First-principles data

Within DFT (PBEsol), Pb3Be3S2Se4 (Cm, No. 8) (-1.5% uniaxial strain along [010]) (remark: doubtful) is found to have an electron effective mass m* of 0.82 m_0.